First-principles data

Formula & Space group & Case & observed & Functional & Remark & Result \\
\hline
Ba2MgB2S6 & C2/m & - & - & r2SCAN & - & directionally averaged hole effective mass (harmonic mean) 0.757 m_e \\
Ba4SbBr5 & C2/m & - & - & PET-MAD-S 1.6 (machine-learned potential) & - & E_form -2.33 eV atom⁻¹ \\
Ta3Pd & Pm-3n & Pd-site Zn, sublattice concentration 1/8 & - & PBEsol & - & average DOS within approximately ±0.4 eV of the Fermi level 0.950 states/eV per atom \\
monoclinic Ga2S3 & Cc & Ge substituting for S (site 1 of 3), 1 in 24 & - & r2SCAN & - & length of lattice vector a 11.14 angstrom; length of lattice vector b 6.529 angstrom; lattice constant c 7.135 angstrom; average bond length at the dopant site (3 nearest neighbors) 2.427 angstrom; relative change in volume per atom 0.783 % \\
Hf2Ir & Fd-3m & - & a = 12.352 Å (Ti2Ni type) & r2SCAN & - & length of lattice vector a 12.35 angstrom \\
Pd2AuSn4 & C2/m & - & - & PBEsol & - & average DOS within approximately ±0.4 eV of the Fermi level 0.360 states/eV per atom \\
Tl2PtCl4Br2(101) surface & I4/mmm & 22.8 Å thick & - & PET-MAD-S 1.6 (machine-learned potential) & - & γ_surf 0.09 J/m2 \\
HfTiSe2Te2 & Cm & isolated sheet, 1L & - & HSE06+D3(BJ) & - & average DOS within approximately ±0.2 eV of the Fermi level 0.135 states/eV per atom \\
Ba6Ni5O15 & R32 & neutral missing Ba atom (8-fold site), 26-atom supercell, referenced to the pure elements & - & SOGGA & doubtful: it includes the strain energy of another functional's geometry & formation energy 6.67 eV \\
YRuSi & P4/nmm & - & - & r2SCAN+SOC & - & average DOS within approximately ±0.2 eV of the Fermi level 0.592 states/eV per atom \\
Sc2S & P4/nmm & - & - & r2SCAN & - & length of lattice vector a 3.662 angstrom; lattice constant c 9.176 angstrom; mass density 3.292 g cm⁻³; average nearest-neighbour interatomic distance 2.546 angstrom; minimum atomic pair distance r_min 2.535 angstrom \\
NbW3Mo(010) surface & Fmm2 & 9.0 Å thick & - & r2SCAN+SOC & - & work function Φ 4.75 eV \\
La4GeP2Se & P2/m & neutral O at an interstitial site, 32-atom supercell & - & r2SCAN & - & maximum atomic displacement in the host lattice 0.244 angstrom \\
Lu2AlGaC2 & Pm & - & - & optB88-vdW & doubtful: it includes the strain energy of another functional's geometry & mixing enthalpy with respect to Cmcm LuAlC and Cmcm LuGaC -4.212 meV per atom \\
MgPb2S2Se & P3m1 & - & - & PET-OMat-S (machine-learned potential) & - & Voigt–Reuss–Hill shear modulus 28.54 GPa; VRH Young's modulus 72.56 GPa; elastic stiffness coefficient c11 83.82 GPa; elastic stiffness coefficient c12 34.89 GPa; elastic stiffness coefficient c13 37.31 GPa; elastic stiffness coefficient c33 89.40 GPa \\
Zr3NbC2N2 & P-6m2 & - & - & r2SCAN & - & length of lattice vector a 3.193 angstrom; lattice constant c 10.94 angstrom \\
CoPt2Ni3(10-10) surface & P-3m1 & 6.8 Å thick & - & PBEsol & - & work function Φ 5.21 eV \\
WNi2 & Immm & - & - & v2-sregTM & - & average DOS within approximately ±0.2 eV of the Fermi level 0.589 states/eV per atom; ⟨vF⟩ 4.210 10⁵ m/s \\
ScZn2Ge & P4/mmm & - & - & HSE06 & - & average DOS within approximately ±0.4 eV of the Fermi level 0.245 states/eV per atom \\
Ag4Cu & Cmcm & (100) surface, 5.9 Å film & - & HSEsol & - & work function Φ 4.24 eV \\
CaGa2Sn(100) surface & Pnma & 10.7 Å thick & - & PBEsol & doubtful & average DOS within approximately ±0.2 eV of the Fermi level 0.343 states/eV per atom \\
CrIr3Ru2 & Amm2 & - & - & r2SCAN & - & average DOS within approximately ±0.4 eV of the Fermi level 0.768 states/eV per atom; mixing enthalpy with respect to Amm2 CrRu5 and Amm2 CrIr5 -94.87 meV per atom \\
Ca2Al2O5 & Fmmm & Al-site Pb (4-fold site), sublattice concentration 1/8 & - & r2SCAN & - & total magnetization of the cell 1 Bohr magnetons; highest spin magnetic moment among all atomic sites 0.230 Bohr magnetons \\
Au5Ag & P4/mmm & Ag-site Mg, sublattice concentration 1/4 & - & PBEsol & - & average DOS within approximately ±0.4 eV of the Fermi level 0.295 states/eV per atom \\